Calculated properties

Formula; Space group; Theory; Formation energy [eV/atom]
ordered Cd0.5Zn0.5Se0.25Te0.75; P-4m2; vdW-DF; -0.51
Ca4SbTe2Cl; I4/mmm; LDA; -1.67
PtW; Pmma; PET-OMAD-S (machine-learned potential); -0.26
Sn2In7; P-31m; AM05; -0.01